Sr4IrRu (P4/mmm) by PBEsol (remark: doubtful: the cell and its end members may not have kept one structure) -> Sr2Ir–Sr2Ru mixing energy (Fm-3m endmembers as reference) -4.399 meV/atom
Sr8IrRu3 (Pm-3m) by OFR2 (remark: doubtful: the cell and its end members may not have kept one structure) -> Sr2Ir–Sr2Ru mixing energy (Fm-3m endmembers as reference) -9.605 meV/atom